Calculated properties

orthorhombic MoTaS₃Se (Pmc2₁) by HSE06+D3(BJ) (remark: doubtful: it includes the strain energy of another functional's geometry) → E_form -1.1 eV atom⁻¹